Calculated properties

According to AK13, HgSrF4 (space group No. 123) has a m_e* of 0.85 m_e. At the r²SCAN+D3(BJ) level, ZrSe2S6 (space group No. 12) shows a m_e* of 0.24 m_e. At the DFT-HSE06 level, Sr2H2BrI (space group No. 99) shows a m_e* of 0.49 m_e. According to WC, Ga4AlP4As (space group Imm2) (remark: doubtful) has a m_e* of 0.33 m_e.